First-principles data

We ran PBEsol on manganese arsenide [Pnma] and found that its theoretical E_g is 0.0 eV. In experiments on MnAs (P63/mmc), the band gap is 0 eV (metallic, no gap).